DFT results

tetragonal ordered InP0.5As0.5 (P-4m2, #115)
functional: PBE+D3(BJ)
calculated HOMO-LUMO gap: 0.119 eV